DFT results

crystal, symmetry, method, G [GPa], Young modulus [GPa]
V4Sc11O25, "P1, #1", r²SCAN+U, 82, 215
TiTl4O4, "I-4, #82", r2SCAN, 10, 25
HgBa2Se2, "Cmcm, #63", r2SCAN, 15, 37
Th6Pt4Sn3, I4/mcm, r2SCAN, 36, 94
Hf4MoN5, I4/m, r2SCAN, 142, 365
Sr3PoO6, "P21/c, #14", r2SCAN, 49, 127
Zn2Y11SrS10, "P21/m, #11", r2SCAN, 51, 127
W3Zn3O8, "R-3m, #166", r2SCAN, 39, 106
Be2SmSi2, "I4/mmm, #139", r2SCAN, 36, 97
TcAu7HgSb7F48, "P-1, #2", r²SCAN+rVV10, 6, 17
W4Mo4Re3Si22, Cm, r2SCAN, 182, 432
Au2CuTi3, "P4/nmm, #129", r2SCAN, 68, 178
CoNdSi, "P213, #198", r²SCAN+rVV10, 31, 85
CdLi2SiO4, "I-42m, #121", r2SCAN, 44, 113
AlGaCd2As2S2, "P21, #4", r2SCAN, 29, 76
AlNiO2, "C2/m, #12", r2SCAN, 98, 250
AlTa2Ti2C3 MAX phase, -, r2SCAN, 165, 397
Mn4Y3CaSrK3O16, "Cm, #8", r2SCAN, 60, 154
WTl2O4, "P-1, #2", r²SCAN+U, 16, 40
TaSbO4, "P-1, #2", r2SCAN, 49, 123
BiAl7Zr2Ba2, "P-3m1, #164", PBEsol, 31, 75
ordered TaTe1.5Se0.5, "Cm, #8", r²SCAN+D4, 25, 61
Sn2Zr11N10, "R-3m, #166", r2SCAN, 125, 309
TcSn7InAg15Se8S16, "P1, #1", r2SCAN, 12, 32